First-principles data

[detailed balance with unit sticking on optB88-vdW//rev-vdW-DF2] cyclic adsorbate cyclo[C(CH2CH3)CH2CH2CHCHCH] on a Mo(110) slab (remark: the same calculation in rev-vdW-DF2 missed its lab check on binding energies): common logarithm of the desorption rate coefficient k_des in s⁻¹ at 200 °C = -8.5, common logarithm of the desorption rate coefficient k_des in s⁻¹ at 300 °C = -3.7, common logarithm of the desorption rate coefficient k_des in s⁻¹ at 400 °C = -0.4